Simulation summary

the reaction Ir(CH2CHCHCH2)(Cp)* + O* → Ir(CH2CHCCH2)(Cp)* + OH* on Ir(211)
functional: rev-vdW-DF2
remark: this method puts whole depositions too far uphill
reaction energy with each species adsorbed separately: -1.00 eV

diamond-cubic germanium [#227], substitutional B atom neighboring the H interstitial, at the measured lattice, charge 0, C3v symmetry, atom: the defect's B, with 1 H and 3 Ge as neighbours
functional: DFT-r2SCAN
Einstein frequency along the stiffest axis (all other atoms fixed): 590 cm⁻¹
ν̃_E (intermediate-stiffness axis, all other atoms fixed): 552 cm⁻¹
single-atom vibrational frequency in the softest direction with all other atoms frozen: 552 cm⁻¹

baddeleyite (zirconium dioxide), C atom occupying an O lattice site neighboring the H interstitial, charge 0, spin 1/2, on the O site with 3 Zr at a mean 2.09 Å, about C1 symmetry, nucleus: Zr with 6 O at 2.10 to 2.24 Å, 1 C at 2.21 Å and 1 H at 2.25 Å, 2.21 Å from the atom with the most spin
functional: PBEsol on HSE06 geometries
remark: this charge is never the stable one; the isotropic part lacks core polarization
Zr-91 spin-dipolar hyperfine constant A_dip (A∥ = A_iso + 2A_dip): -4.44 MHz

amorphous indium gallium zinc oxide with an atomic ratio of In:Ga:Zn = 3:1:2, In atom (bonded to 5 O; 2.77 Å from the defect) at interstitial H (charge +1; as a hydroxyl; nearest metals Ga at 2.7 Å, In at 2.8 Å, In at 2.8 Å, In at 2.8 Å and Zn at 2.9 Å)
functional: HSE06 on r²SCAN geometries
remark: such values missed their lab check, which had only other elements; a learned potential made the glass; includes a lasting rearrangement of the glass
¹¹⁵In quadrupolar coupling constant C_Q: 151 MHz

TiP-type zirconium monoarsenide, r2SCAN structure
functional: LAK + Boltzmann transport with a constant relaxation time
remark: the same calculation in r2SCAN missed its lab check on Hall coefficients for a constant mean free path
ordinary Hall coefficient R_0 at 295 K in a weak field parallel to a (negative for electron-like carriers): -17.0 ×10⁻¹⁰ m³/C
R_H (ordinary, B → 0, B ∥ c, T = 295 K, negative if electron-like): -6.22 ×10⁻¹⁰ m³/C
orientationally averaged weak-field ordinary Hall coefficient at 295 K: -13.4 ×10⁻¹⁰ m³/C

amorphous SiO2 with 4.1 OH/nm², reaction [CH3O3S]* + MoCl5 → Cl* + [CH3O3S]MoCl4 at a full inhibitor layer of methanesulfonic acid (bound by MeSO3H + OH* → CH3SO3* + H2O; 3.4 per nm²), less one molecule per cell,, 1.45 nm² cell
functional: optB88-vdW//r²SCAN+rVV10
remark: not checked against measurements; one patch of a glass that a learned potential made; the slab has a lower form
adsorbed-product state energy with respect to the isolated reactants: -0.38 eV
overall reaction energy, separated reactants to separated products: 0.39 eV

the gas-phase reaction MoCl5 → MoCl4 + Cl
functional: PBE0-D3(BJ)
bond dissociation enthalpy at 298 K: 181.7 kJ/mol
reaction entropy ΔS_r (298 K, 1 bar): 137 J/(mol K)

hydroxyl-terminated anatase-phase TiO2(001) carrying 4.7 singly coordinated OH groups per nm², after 4.7 OH groups per nm² were each replaced by one Cl, reaction OH(surface) + 1/2 Cl2(g) → Cl(surface) + 1/2 O2(g) + 1/2 H2(g), 1.28 nm² cell
functional: rev-vdW-DF2//r²SCAN+rVV10
remark: not checked against measurements
mean energy of reaction for building up this coverage from zero: 1.58 eV